Computed values

1. Cu(CH3CH(CH2)CH3)* → Cu* + CH3CH(CH2)CH3* at the Al/Cu-terminated η2-CuAl(001) surface, with axes labelled so that b < c < a: rev-vdW-DF2 (remark: this method puts whole depositions too far uphill) reaction energy at infinite separation of the adsorbed species 0.03 eV
2. Al,P-codoped polar orthorhombic Hf0.5Zr0.5O2 (Pca2₁) with 6.25% Al and 6.25% P on the cation sites, stress-free, one quasi-random Hf14Zr14Al2P2O64 cell: HSE06 hybrid DFT (remark: not checked against measurements) calculated electronic band gap (counting any defect levels) 5.46 eV
3. the reaction Al(CH3CH(CH2)CH3)3Br* + ZrBr3* → Al(CH3CH(CH2)CH3)2Br* + Zr(CH3CH(CH2)CH3)Br3* on Al-terminated D023-ZrAl3(110): RPBE//rev-vdW-DF2 (remark: this method puts whole depositions too far uphill) reaction energy at infinite separation of the adsorbed species -0.35 eV
4. amorphous Ga-Zn oxide (Ga:Zn = 5:1), O atom (bonded to 2 Ga and 1 Zn at 1.92 to 1.96 Å), defect-free, quenched sample 4: r2SCAN with semicore states (remark: such values missed their lab check; a learned potential made the glass; the sign means little, as η is near 1) ¹⁷O quadrupolar coupling constant C_Q -3.50 MHz
5. Ru(CH2CHCHCH2)(PhEt) adsorbed on Ru(10-15) precovered with 5.9 O per nm², 1.69 nm² cell, PhEt: ethylbenzene: optB88-vdW//rev-vdW-DF2 (remark: the same calculation in rev-vdW-DF2 missed its lab check on clean surfaces; the layer rearranges into a higher form than its reference, and a lower one may exist; the search may have missed a lower arrangement of the layer) chemisorption or physisorption energy (negative if bound) -2.97 eV, E_ads − E_ads(clean surface), positive if weaker 1.47 eV
6. bare Ge(100) p(2×2) surface with tilted dimers, N atom (bonded to 2 C and Hf; one of 2 alike) of intact adsorbed Hf(NMe2)4, coverage 0.78 per nm²: r2SCAN ΔSCF on r2SCAN+rVV10 geometries (remark: not checked against measurements) N 1s XPS chemical shift vs. N bonded to 2 C and one Hf in gaseous tetrakis(dimethylamido)hafnium 0.12 eV, initial-state N 1s CLS vs N bonded to 2 C and Hf in Hf(NMe2)4(g) 1.68 eV, final-state contribution to the N 1s binding energy shift relative to N bonded to 2 C and Hf in gas-phase Hf(NMe2)4 -1.56 eV
7. reaction Si(CH3)3* → Si(CH3)2* + CH3* on Al/Cu-terminated θ-CuAl2(101): RPBE//rev-vdW-DF2 (remark: not checked against measurements) reaction energy at infinite separation of the adsorbed species 0.32 eV
8. amorphous In-Ga oxide (In:Ga = 3:1), In atom (bonded to 5 O; 3.52 Å from the defect) at an O vacancy (charge +2; the missing O was bonded to 3 In and 1 Ga; nearest metals In at 2.1 Å, Ga at 2.4 Å, In at 2.5 Å, In at 2.7 Å and Ga at 3.3 Å): r2SCAN meta-GGA (remark: such values missed their lab check, which had only other elements; a learned potential made the glass) ¹¹⁵In nuclear quadrupole coupling constant (C_Q) 163 MHz, electric field gradient asymmetry parameter 0.67
9. α-Al2O3 (R-3c), Cl on O's site next to Zn on Al's site, charge +1, spin 1/2, about C1 symmetry: DD-PBE0 on HSE06 geometries total aluminum spin population -0.02 electrons, total chlorine spin population 0.01 electrons, total oxygen spin population 1.01 electrons, total zinc spin population 0.00 electrons
10. wurtzite ZnO (P63mc), Cu on Zn's site next to Mg on Zn's site, charge +1, spin 1, about C1 symmetry, nucleus: O with 1 Cu at 1.89 Å and 3 Zn at 2.03 to 2.04 Å, 1.89 Å from the atom with the most spin: HSE06 hybrid DFT isotropic ¹⁷O hyperfine constant A_iso -26.1 MHz, ¹⁷O dipolar hyperfine coupling T (A∥ = a_iso + 2T) -20.5 MHz, quadrupolar coupling constant χ of oxygen-17 -5.29 MHz, asymmetry parameter η 0.12, ∫(ρ↑ − ρ↓) dV over the atom's Voronoi cell 0.271 electrons, s-orbital spin population in the atom's PAW sphere 0.008 electrons
11. Rh(211) precovered with 5.6 Al/nm² and bearing adsorbed Rh(C2H4)2(acac), 1.78 nm² cell, acac: acetylacetonate: rev-vdW-DF2 (remark: it may split as it lands) d(Rh_ads–Al_surf), shortest 2.70 angstrom, shortest bond from adsorbate Rh to surface Rh 2.76 angstrom, d(O_ads–Al_surf), shortest 1.81 angstrom, length of the longest Rh-C bond within the adsorbed species 2.15 angstrom, length of the longest C-C bond within the adsorbed species 1.49 angstrom, length of the longest C-O bond within the adsorbed species 1.33 angstrom
12. Si3H8(ads) → SiH3SiH2SiH2(ads) + H(ads) on Si-terminated CoSi2(111), iPr-dad-precovered at 0.7 nm⁻², 1.49 nm² cell, iPr-dad: 1,4-diisopropyl-1,4-diazabutadiene: r2SCAN+rVV10//rev-vdW-DF2 (remark: the same calculation in rev-vdW-DF2 missed its lab check on clean surfaces' barriers; an adsorbed state may be short-lived) reverse reaction barrier with respect to separately adsorbed products 1.75 eV